- clean monoclinic HfO2(-111) slab, F atom (bonded to C; one of 2 alike) of intact adsorbed CHF3, surface concentration Γ = 0.76 nm⁻²: HSE06 ΔSCF on r²SCAN+rVV10 geometries (remark: its lab check passed, but had no case like this) F 1s core-level binding energy (CLBE, from the surface's pre-adsorption vacuum level, aligned to one measured peak) 694.20 eV